DFT results

Task: estimate the PBEsol result for the (110) surface of NbFe2In [Fm-3m] (8.6 Å film).
Answer: net spin moment 0.47 μB/atom

Task: estimate the BLYP result for a ZrCrAlC(112̄0) slab [P6̄m2] (6.1 Å thin film).
Answer: net spin moment 0.27 μB/atom

Q: What does r²SCAN+rVV10 give for FeGeOSe [Pca2₁] (remark: not the ground state)?
A: The net spin moment is 1.00 μB/atom.

Task: estimate the PBEsol result for the (11-20) surface of CoRhF6 [R-3] (9.9 Å film).
Answer: net spin moment 0.50 μB/atom